compound; case; method; remark; XPS chemical shift of Hf 4f7/2 from the substrate component [eV]; initial-state contribution to the Hf 4f7/2 core-level shift relative to the substrate peak [eV]; final-state contribution to the Hf 4f7/2 core-level shift relative to the substrate peak [eV]
bare m-HfO2(001) surface; "surface Hf atom (bonded to 4 O, and to N of the adsorbate; 0.6 Å below the adsorbate-free surface's top heavy atom) beside intact adsorbed SiMe3(NMe2), surface coverage 0.95 nm⁻²"; r²SCAN ΔSCF on r²SCAN+rVV10 geometries; "its lab check passed, but had no case like this; the surface is metastable, as it has a lower form; a bond of the surface opens; less sure for a transition metal in a compound"; 0.03; -0.03; 0.06